According to r²SCAN + SOC, p-type conduction in monoclinic Bi3AsSe3 (P2_1/m) (remark: The undoped crystal's own electrons and holes change the coefficient by 10 μV/K or more up to 10¹⁹ per cm³ at 300 K, up to 10²⁰ at 600 K and up to 10²⁰ at 900 K, and the second set's often at heavier doping and lower temperature too. Those values, of which some even have their sign reversed, hang on the gap, and on giving electrons and holes the same relaxation time. r2SCAN usually makes a gap too narrow. HSE06 gives these bands a gap of 0.04 eV) has a Seebeck coefficient (1e+18 cm⁻³ doping, 600 K) of -26 μV K⁻¹ and a Seebeck coefficient (1e+19 cm⁻³ doping, 600 K) of 32 μV K⁻¹.
According to HSE06 + SOC, p-type conduction in 2H-strontium nickelate has a Seebeck coefficient (1e+18 cm⁻³ doping, 600 K) of 830 μV K⁻¹, a Seebeck coefficient (1e+19 cm⁻³ doping, 600 K) of 632 μV K⁻¹, a Seebeck coefficient (1e+20 cm⁻³ doping, 600 K) of 435 μV K⁻¹ and a Seebeck coefficient (1e+21 cm⁻³ doping, 600 K) of 245 μV K⁻¹.
According to r²SCAN + SOC, p-type conduction in monoclinic C8H7CuO2S (Pc) has a Seebeck coefficient (1e+18 cm⁻³ doping, 600 K) of 555 μV K⁻¹, a Seebeck coefficient (1e+19 cm⁻³ doping, 600 K) of 357 μV K⁻¹ and a Seebeck coefficient (1e+20 cm⁻³ doping, 600 K) of 160 μV K⁻¹.
At the HSE06 + SOC level, n-type carriers in post-perovskite CaPtO3 shows a Seebeck coefficient (1e+18 cm⁻³ doping, 600 K) of -768 μV K⁻¹, a Seebeck coefficient (1e+19 cm⁻³ doping, 600 K) of -570 μV K⁻¹, a Seebeck coefficient (1e+20 cm⁻³ doping, 600 K) of -372 μV K⁻¹ and a Seebeck coefficient (1e+21 cm⁻³ doping, 600 K) of -184 μV K⁻¹.